Within r²SCAN+rVV10, hexagonal Co (10-11) deposited on CaSb2O6 (11-20) (remark: this method failed a lab check: work of separation) is found to have an ideal work of separation (W_sep) of 2.75 J/m2.
Sr3Cu2Al2O5S2 (space group I4/mmm) was studied in r²SCAN, where its magnetic moment per atom equals 0.00 μ_B/atom.
Within r²SCAN+rVV10, body-centered cubic W (110) deposited on ScAl3 (100), coincidence cell 2 is found to have an ideal work of separation (W_sep) of 4.10 J/m2, a minimum distance across the interface d_min of 2.55 Å and a contact potential difference of 0.512 eV.
Within HSE06+SOC, an InAs0.5P0.5/In0.3125Al0.6875As0.875P0.125 heterostructure on InP(001) is found to have a valence band offset Ev(InAs0.5P0.5) − Ev(In0.3125Al0.6875As0.875P0.125) of 0.177 eV and a theoretical energy gap of InAs0.5P0.5 of 0.834 eV.
SrO (100) deposited on CsAgO (110) was studied in r²SCAN+rVV10, where its ideal work of separation (W_sep) equals 0.400 J/m2, its minimum distance across the interface d_min equals 2.77 Å and its interface dipole equals 1.12 eV.
an In0.3125Ga0.6875As0.75Sb0.25/In0.25Al0.75As0.75Sb0.25 heterostructure on InP(001) was studied in HSE06+SOC, where its conduction band offset Ec(In0.25Al0.75As0.75Sb0.25) − Ec(In0.3125Ga0.6875As0.75Sb0.25) equals 0.736 eV, its valence band offset Ev(In0.3125Ga0.6875As0.75Sb0.25) − Ev(In0.25Al0.75As0.75Sb0.25) equals 0.358 eV, its theoretical energy gap of In0.3125Ga0.6875As0.75Sb0.25 equals 0.495 eV and its theoretical energy gap of In0.25Al0.75As0.75Sb0.25 equals 1.59 eV.
Within r²SCAN+rVV10 with HSE06 band edges, Cd (0001)/monolayer ZrSe2 (remark: this method failed a lab check: a barrier's change between two contacts, against spectra) is found to have a φBn of 0.211 eV and a φBp of 0.832 eV.
SrCl2 (111) deposited on Sb2Te2Se (0001) was studied in r²SCAN+rVV10, where its ideal work of separation (W_sep) equals 0.171 J/m2, its minimum distance across the interface d_min equals 3.65 Å and its interface dipole equals 0.104 eV.
Within GGA-PBEsol, antiperovskite Ca3SnO is found to have a density ρ of 3.89 g/cc, an energy relative to competing phases of -68 meV/atom and an electronic density of states at the Fermi level N(EF) of 0.01 per eV per atom.
Within r²SCAN, tetragonal Mn5FeCo2Ni4 (space group P4/mmm, no. 123) is found to have a density ρ of 7.81 g/cc, an energy relative to competing phases of 60 meV/atom, a cohesive energy of 4.29 eV/atom and an electronic density of states at the Fermi level N(EF) of 0.52 per eV per atom.
Within a dielectric-dependent hybrid+SOC, a β-Al0.25In0.5Ga1.25O3/β-Al0.5In0.5GaO3 heterostructure on β-Al0.5In0.5GaO3(−201) is found to have a conduction band offset Ec(β-Al0.5In0.5GaO3) − Ec(β-Al0.25In0.5Ga1.25O3) of 0.125 eV, a theoretical energy gap of β-Al0.25In0.5Ga1.25O3 of 4.60 eV and a theoretical energy gap of β-Al0.5In0.5GaO3 of 4.69 eV.
Within r²SCAN+rVV10, V(110) on CaZrO3(001) (orthorhombic perovskite structure) (remark: this method failed a lab check: a work of adhesion's change between two substrates) is found to have a separation work of 2.57 J/m2, a W_adh (upper limit 2 × metal surface energy) of 2.57 J/m2 and an angle of contact of 97.0 °.
the Na2S (110)/BeSe (110) heterojunction was studied in r²SCAN+rVV10 with HSE06 band edges, where its valence band offset Ev(Na2S) − Ev(BeSe) equals -1.04 eV and its conduction band offset Ec(Na2S) − Ec(BeSe) equals -0.786 eV.
monoclinic WO3 (space group P21/c, no. 14) was studied in r²SCAN, where its K0 equals 47 GPa.
the MgF2 (101)/KO (111) heterojunction was studied in r²SCAN+rVV10 with HSE06 band edges, where its valence band offset Ev(MgF2) − Ev(KO) equals -7.41 eV and its conduction band offset Ec(MgF2) − Ec(KO) equals -2.01 eV.
Within the RPA on formation and cohesion (on r²SCAN's orbitals), tetragonal TiNi9Ge2 (space group P4/mmm, no. 123) is found to have an E_coh (RPA) of 4.53 eV/atom.
Within r²SCAN+rVV10, Fm-3m ThSe(100) on F-43m BP(110) (remark: this method failed a lab check: work of separation) is found to have an ideal work of separation (W_sep) of 1.59 J/m2.
Within r²SCAN+rVV10 with HSE06 band edges, the YN (100)/Sc2O3 (100) heterojunction is found to have a valence band offset Ev(YN) − Ev(Sc2O3) of 2.61 eV and a conduction band offset Ec(YN) − Ec(Sc2O3) of -2.01 eV.
the AlPO4 (10-10)/GaPO4 (10-10) heterojunction, coincidence cell 2 was studied in r²SCAN+rVV10 with HSE06 band edges, where its valence band offset Ev(AlPO4) − Ev(GaPO4) equals -0.327 eV and its conduction band offset Ec(AlPO4) − Ec(GaPO4) equals 0.800 eV.
Within HSE06+SOC, a ZnS0.5Te0.5/Al0.75Ga0.25P heterostructure on GaAs0.71P0.29(110) is found to have a valence band offset Ev(ZnS0.5Te0.5) − Ev(Al0.75Ga0.25P) of 0.316 eV, a theoretical energy gap of ZnS0.5Te0.5 of 2.21 eV and a theoretical energy gap of Al0.75Ga0.25P of 2.11 eV.
Within r²SCAN+rVV10, a MoTe2/MoSSe van der Waals heterostructure is found to have an interface binding energy of 17.3 meV/Å², a d_int of 3.74 Å and an interface dipole of -0.0164 eV.
Li in Al at 600 K was studied in r²SCAN, where its free energy of grain boundary segregation equals -0.195 eV, its minimum segregation energy equals -0.215 eV and its solute relaxation volume equals 0.277 Å^3.
V (110) on a BeO (11−20) (wurtzite structure) substrate was studied in r²SCAN+rVV10 with HSE06 band edges, where its φBn equals 4.88 eV.
hexagonal Zr5Si3O (space group P63/mcm, no. 193) was studied in r²SCAN, where its weight gain in the first step of magnesium uptake equals 2.2 %.